DFT results

Within DFT (LDA), Bi substituting for Si (next to 3 Ge and 1 Sn) in Sn5Ge4Si3 (space group P3m1) (1 in 9) (remark: doubtful) is found to have a substitution energy E_sub of 0.0 eV.

Within GAM, Ca₂Rh₃NiGa₄ (space group P4̄m2, no. 115) is found to have a D(E) averaged from about 0.4 eV below to about 0.4 eV above E_F of 0.407 states/eV per atom.

The V_W× defect (next to 4 S and 2 Se) in TaW₃S₄Se₄ (space group Imm2, no. 44) (24-site supercell, all Δμ = 0 relative to the elemental phases) was studied in rVV10, where its E_form equals 3.7 eV.

Within r2SCAN+rVV10, Ru₂Ni₃Cu₂ (space group R3̄m, no. 166) is found to have a net magnetic moment μ of 0.3 μB per atom.

Within DFT-r2SCAN, a (100)-oriented surface of ScTiTaO₆ (space group P4₂nm, no. 102) (7.1-Å-thick slab) is found to have an ionization energy of 8.1 eV.

The (010) surface of GaAlBAs3 (space group Cm) (5.6 Å film) was studied in HLE17, where its CBM depth below vacuum equals 5.5 eV.

Within DFT-PBEsol, a thin film exposing the (101̄0) face of ScZr₂Zn₆ (film thickness ca. 13 Å, Miller–Bravais indices {11-20} in the underlying hexagonal lattice) is found to have a cell parameter a of 3.158 Å, a lattice constant b of 7.398 Å, an average nearest-neighbour interatomic distance of 2.612 Å and a distance between the outermost atomic planes of 10.92 Å.

Within DFT-r2SCAN, the Sc_Ta defect in WC-type tantalum mononitride (substituted fraction x = 1/18) is found to have a substitution energy E_sub of 0.2 eV.